Computed values

When Y6IrO12 (R-3, no. 148) (+4.5% [0001] uniaxial strain, lateral dimensions fixed) is calculated with DFT-PBEsol, the magnetic moment is 0.16 μB per atom. When MnTiVO4 (Cm, no. 8) is calculated with hybrid DFT (HSE06), the magnetic moment is 0.40 μB per atom. When CrFe3 (Pm-3m) is calculated with r2SCAN+SOC (remark: doubtful), the magnetic moment is 0.95 μB per atom. When Ce2CoGe (P21/m, no. 11) (in the Ce2IrGe lattice) is calculated with DFT-PBEsol, the magnetic moment is 0.15 μB per atom. We ran rev-vdW-DF2 on NbV2S5Se (P3m1, no. 156) and found that its magnetic moment is 0.14 μB per atom. When W3Ni (Pm-3n, no. 223) (in the Cr3Ni lattice) is calculated with AM05, the magnetic moment is 0.00 μB per atom. When Li2MoF6 (P312, no. 149) is calculated with rSCAN, the magnetic moment is 0.22 μB per atom. When BaCoBi2 (Cmcm) (spins ferromagnetic) is calculated with DFT (r2SCAN), the magnetic moment is 0.33 μB per atom. We ran DFT (r2SCAN) on TiHf2VO8 (C222, no. 21) (+2% biaxial strain in (100), no Poisson relaxation) and found that its magnetic moment is 0.08 μB per atom. When VCd12 (Im-3) is calculated with DFT (LDA), the magnetic moment is 0.17 μB per atom. When VCo2Ge (Fm-3m, no. 225) is calculated with HSE12s, the magnetic moment is 1.16 μB per atom. We ran DFT (r2SCAN) on USn (R-3m, no. 166) and found that its magnetic moment is 1.18 μB per atom. Experimentally, Fe3Al0.5Si0.5 (alloy, Fm-3m) has a saturation moment per atom of 1.18 μB (spontaneous magnetisation at 300 K, vibrating sample magnetometer). We ran DFT (LDA) on Fe6AlSi (P4/mmm, no. 123) and found that its magnetic moment is 1.65 μB per atom. We ran PBEsol+U on KMnCl3 (Pm-3m) (-1% biaxial strain in the (111) plane) and found that its magnetic moment is 0.00 μB per atom. We ran vdW-DF-C09 on Fe3Pt2Ni (C2/m, no. 12) (under 9 GPa pressure) and found that its magnetic moment is 1.56 μB per atom. We ran DFT (r2SCAN) on HfFe2Pd9 (P4/mmm, no. 123) and found that its magnetic moment is 0.75 μB per atom.